Computed values

With r2SCAN, we obtain for trigonal LiNbO₃ a high-frequency dielectric constant ε_∞ of 4.90, a wavenumber of the lowest optical phonon at the Γ point of 156 1/cm, a highest zone-centre vibrational frequency including the LO shift of 889 1/cm and a mean infrared-active phonon frequency of 201 1/cm. Experiment gives it an electronic permittivity of 4.5 (single crystal, at 1060 nm, square of refractive index at 1.06 um).
Calculations on GaWN3 (space group Cc) with r2SCANh yield a high-frequency dielectric constant ε_∞ of 4.91, a wavenumber of the lowest optical phonon at the Γ point of 110 1/cm and a highest zone-centre vibrational frequency including the LO shift of 1190 1/cm.
With r2SCAN, we obtain for rhombohedral Sr₂Hf₇O₁₆ (space group R-3, no. 148) a high-frequency dielectric constant ε_∞ of 4.23, a wavenumber of the lowest optical phonon at the Γ point of 97 1/cm, a highest zone-centre vibrational frequency including the LO shift of 788 1/cm and a mean infrared-active phonon frequency of 257 1/cm.
Calculations on orthorhombic GaTa₃N₆ (space group Cmc2₁, no. 36) with r2SCANh yield a high-frequency dielectric constant ε_∞ of 9.79, a wavenumber of the lowest optical phonon at the Γ point of 63 1/cm and a highest zone-centre vibrational frequency including the LO shift of 847 1/cm.
Calculations on tetragonal TaO₂Br (space group P4/mmm, no. 123) with r2SCAN yield a high-frequency dielectric constant ε_∞ of 4.32, a wavenumber of the lowest optical phonon at the Γ point of 14 1/cm, a highest zone-centre vibrational frequency including the LO shift of 972 1/cm and a mean infrared-active phonon frequency of 89 1/cm.
With HSEsol, we obtain for monoclinic CsCuZnTiSe₄ (space group P2, no. 3) a high-frequency dielectric constant ε_∞ of 4.33, a wavenumber of the lowest optical phonon at the Γ point of 41 1/cm and a highest zone-centre vibrational frequency including the LO shift of 380 1/cm.
Calculations on Gd2TiO5 (space group Pnma) with HSE06, on the structure from r2SCAN yield a high-frequency dielectric constant ε_∞ of 3.95.
With HSE06, on the structure from r2SCAN+U, we obtain for monoclinic FeVO₄ (space group C2/m, no. 12) a high-frequency dielectric constant ε_∞ of 5.52.
With r2SCANh, we obtain for orthorhombic SrWON₂ (space group Pna2₁, no. 33) a high-frequency dielectric constant ε_∞ of 7.14, a wavenumber of the lowest optical phonon at the Γ point of 84 1/cm and a highest zone-centre vibrational frequency including the LO shift of 1085 1/cm.
Calculations on VO₂(M1) with PBEsol+U, on the structure from r2SCAN+U yield a high-frequency dielectric constant ε_∞ of 10.53. When it is measured, the electronic permittivity is 9.7.
With PBE0, we obtain for trigonal LaZrNbO₆ (space group P312, no. 149) a high-frequency dielectric constant ε_∞ of 4.04, a wavenumber of the lowest optical phonon at the Γ point of 66 1/cm and a highest zone-centre vibrational frequency including the LO shift of 737 1/cm.
Calculations on rhombohedral ordered Sn₀.₇₅Ge₀.₂₅S (space group R3, no. 146) with r2SCANh yield a high-frequency dielectric constant ε_∞ of 9.21, a wavenumber of the lowest optical phonon at the Γ point of 35 1/cm and a highest zone-centre vibrational frequency including the LO shift of 312 1/cm.
With r2SCAN, we obtain for rhombohedral Al₇Si₂P₇ (space group R3m, no. 160) a high-frequency dielectric constant ε_∞ of 8.24, a wavenumber of the lowest optical phonon at the Γ point of 107 1/cm, a highest zone-centre vibrational frequency including the LO shift of 508 1/cm and a mean infrared-active phonon frequency of 437 1/cm.
Calculations on Zn₂SiO₄ phase IV with HSE06 yield a high-frequency dielectric constant ε_∞ of 3.02, a wavenumber of the lowest optical phonon at the Γ point of 63 1/cm and a highest zone-centre vibrational frequency including the LO shift of 1011 1/cm.
Calculations on MgV2O4 (space group I41/a) with HSE06, on the structure from r2SCAN+U yield a high-frequency dielectric constant ε_∞ of 4.16.
With HSE06, on the structure from r2SCAN+U, we obtain for triclinic Fe₂TaO₅ (space group P-1, no. 2) a high-frequency dielectric constant ε_∞ of 5.11.
Calculations on monoclinic Ba₂InTaS₆ (space group P2₁/c, no. 14) with r2SCAN yield a high-frequency dielectric constant ε_∞ of 8.86, a lowest optic-mode frequency ω_opt,min of 24 1/cm, a highest zone-centre vibrational frequency including the LO shift of 407 1/cm, a refractive index for light polarised along the slowest principal axis of 2.99 and a mean Born effective charge Z* of indium of 5.35 e.
Calculations on PbTi3O7 (space group R-3m) with HSE06 yield a high-frequency dielectric constant ε_∞ of 6.03, a wavenumber of the lowest optical phonon at the Γ point of -189 1/cm and a highest zone-centre vibrational frequency including the LO shift of 836 1/cm.
Calculations on CdTiMoO6 (space group P3) with r2SCANh yield a high-frequency dielectric constant ε_∞ of 4.83, a wavenumber of the lowest optical phonon at the Γ point of 133 1/cm and a highest zone-centre vibrational frequency including the LO shift of 857 1/cm.
Calculations on Ca2SiSe4 (space group Pnma) with HSEsol yield a high-frequency dielectric constant ε_∞ of 4.64, a wavenumber of the lowest optical phonon at the Γ point of 29 1/cm and a highest zone-centre vibrational frequency including the LO shift of 474 1/cm.
With r2SCAN, we obtain for Mg5ZrTa2N8 (space group P-1) a high-frequency dielectric constant ε_∞ of 7.75, a wavenumber of the lowest optical phonon at the Γ point of 93 1/cm and a highest zone-centre vibrational frequency including the LO shift of 784 1/cm.
With r2SCAN, we obtain for orthorhombic Mg₂AlTaN₄ (space group Pmn2₁, no. 31) a high-frequency dielectric constant ε_∞ of 4.75, a wavenumber of the lowest optical phonon at the Γ point of 123 1/cm and a highest zone-centre vibrational frequency including the LO shift of 876 1/cm.
With HSE06, on the structure from r2SCAN+U, we obtain for monoclinic Bi₂FeGaO₆ (space group Pc, no. 7) a high-frequency dielectric constant ε_∞ of 5.74.
With B3LYP, we obtain for tetragonal Li₂AlBTe₄ (space group I-4, no. 82) a high-frequency dielectric constant ε_∞ of 5.97, a wavenumber of the lowest optical phonon at the Γ point of 62 1/cm and a highest zone-centre vibrational frequency including the LO shift of 496 1/cm.
With r2SCANh, we obtain for monoclinic MgTiO₂F₂ (space group Pc, no. 7) a high-frequency dielectric constant ε_∞ of 3.43, a wavenumber of the lowest optical phonon at the Γ point of 110 1/cm and a highest zone-centre vibrational frequency including the LO shift of 857 1/cm.
Calculations on rhombohedral ordered Cs₀.₅Rb₁.₅Ba₂FeNb₃O₁₂ (space group R3m, no. 160) with PBEsol+U yield a high-frequency dielectric constant ε_∞ of 6.26, a wavenumber of the lowest optical phonon at the Γ point of 75 1/cm, a highest zone-centre vibrational frequency including the LO shift of 811 1/cm and a mean infrared-active phonon frequency of 92 1/cm.
Calculations on Te2SO7 (space group Pmn21) with r2SCAN yield a high-frequency dielectric constant ε_∞ of 3.72, a wavenumber of the lowest optical phonon at the Γ point of 53 1/cm, a highest zone-centre vibrational frequency including the LO shift of 1238 1/cm and an out-of-plane static dielectric constant of 10.49.
With r2SCANh, we obtain for rhombohedral UWO₆ (space group R-3, no. 148) a high-frequency dielectric constant ε_∞ of 5.94, a wavenumber of the lowest optical phonon at the Γ point of 71 1/cm, a highest zone-centre vibrational frequency including the LO shift of 981 1/cm, a largest principal component of the Born dynamical charge on tungsten of 11.43 e and a refractive index for light polarised along the slowest principal axis of 2.47.
Calculations on NaBa4Sc2B8O18ICl2 (space group P42nm) with r2SCAN yield a high-frequency dielectric constant ε_∞ of 3.03, a wavenumber of the lowest optical phonon at the Γ point of 22 1/cm, a highest zone-centre vibrational frequency including the LO shift of 1424 1/cm and a mean infrared-active phonon frequency of 121 1/cm.
With r2SCANh, we obtain for KLiHfO3 (space group Cmcm) a high-frequency dielectric constant ε_∞ of 2.98, a wavenumber of the lowest optical phonon at the Γ point of 55 1/cm and a highest zone-centre vibrational frequency including the LO shift of 796 1/cm.
Calculations on hexagonal Gd₂Si₃O₉ (space group P6₃/mcm, no. 193) with HSE06, on the structure from r2SCAN yield a high-frequency dielectric constant ε_∞ of 2.82.
Calculations on rhombohedral NiHfO₃ (space group R3c, no. 161) with HSE06, on the structure from r2SCAN+U yield a high-frequency dielectric constant ε_∞ of 4.28.